Simulation summary

With HSE06, we obtain for a titanium atom occupying a niobium lattice site in Nb₂Mo₂C₃ [C2/m, No. 12] (1 out of 8) a density of states within about 0.4 eV of the Fermi level of 0.312 states/eV per atom.

Calculations on AgCu₂Al [Pm, No. 6] with PBEsol yield a density of states within about 0.4 eV of the Fermi level of 0.282 states/eV per atom.

Calculations on Ir₃Ni₇ [C2/m, No. 12] with PBEsol yield a density of states within about 0.4 eV of the Fermi level of 1.694 states/eV per atom.

With LDA, we obtain for Hf substituting for Ni in LaNiO3 [R-3c] (25% Hf) a density of states within about 0.4 eV of the Fermi level of 0.338 states/eV per atom, a spin polarisation near the Fermi level of 7.94 %, a net spin moment of the cell of 1.39 μB and a largest spin moment on one atom of 0.518 μB.